First-principles data

* amorphous SiO2 with 4.1 OH per nm², reaction O-H* + Hf(MeCp)2Me(OMe) → O-Hf(MeCp)2Me* + MeOH (Hf(MeCp)2Me(OMe) = methoxo(methyl)bis(methylcyclopentadienyl)hafnium) at a full inhibitor layer of trimethoxy(propyl)silane (bound by Si(nPr)(OMe)3 + H* → SiC5H13O2* + CH4O; 2.8 per nm²), less one molecule per cell,, 1.45 nm² cell, gas at 10 Pa: transition-state theory on optB88-vdW//r²SCAN+rVV10 (remark: not checked against measurements; a spectator ligand has slipped on or left its metal; one patch of a glass that a learned potential made; the slab has a lower form; with estimated vibrations) common logarithm of the net per-site reaction rate in s⁻¹ at 150 °C, competition from other reactions ignored -1.5, common logarithm of the net per-site reaction rate in s⁻¹ at 250 °C, competition from other reactions ignored -2.1, common logarithm of the net per-site reaction rate in s⁻¹ at 350 °C, competition from other reactions ignored -2.5